Task: estimate the r²SCANh result for rhombohedral HgGaSbTe (space group R3m).
Answer: theoretical least direct gap 0.27 eV, density 6.83 g/cm³ and energy above competing phases 9 meV/atom

Q: What does DFT-r2SCAN give for orthorhombic Cs12FeIr3F28 (space group Immm)?
A: The theoretical band gap is 0.00 eV.

Q: What does r²SCAN+U give for Na3Mn5Ge6O20 (space group P-1)?
A: The shear modulus is 46 GPa and the Young's modulus is 120 GPa.

Q: What does r²SCAN+rVV10 give for the (01-12) surface plane of trigonal Ca5Nb4O15 (space group P-3m1) (remark: perhaps lowered by a distortion)?
A: The surface energy is 1.04 J/m2.